Simulation summary

r2SCAN gives ScSiSe3 (R-3) a theoretical smallest direct gap of 1.589 eV.
AM05 predicts that Nb9Ni2Pt16 (C2/m) (middle pair) (remark: doubtful: it includes the strain energy of another functional's geometry) has an interaction energy of the pair (negative for attraction) of -0.053 eV.
MS-B86bl predicts that Mg4GaSn5 (P4/mmm) has a density of states within about 0.2 eV of the Fermi level of 0.416 states/eV per atom.
PBEsol+DMFT predicts that A15 Nb3Pb (Pm-3n, #223) has a largest lasting moment of a d shell in the paramagnet of 0.171 μB, a largest instantaneous moment of a d shell of 1.749 μB and a mass enhancement of the quasiparticles of 1.137.
r2SCAN gives a neutral Zn-on-Au antisite defect (14-fold site) in triclinic SrAu10Zn2 (P-1, #2) (26-atom simulation cell, with respect to the elemental phases) a formation energy of -0.03 eV.
PBEsol gives Pt on the Ir site in trigonal IrAl6Si2 (P31m, #157) (1 out of 6) (remark: doubtful) a density of states within about 0.4 eV of the Fermi level of 0.273 states/eV per atom.
PBEsol gives tetragonal CaAg3In (I4mm, #107) a density of states within about 0.2 eV of the Fermi level of 0.420 states/eV per atom, an elastic constant C11 of 55.23 GPa, an elastic constant C12 of 65.72 GPa, an elastic constant C13 of 61.95 GPa, an elastic constant C33 of 105.0 GPa and an elastic constant C44 of 25.49 GPa.
r2SCAN predicts that a neutral Sb vacancy (site 6 of 7) in rhombohedral InAl6Sb7 (R3m, #160) (42 atoms per supercell) has a mean outward shift of the defect site's first shell of neighbours of -0.276 Å and a largest shift of a host atom of 0.765 Å.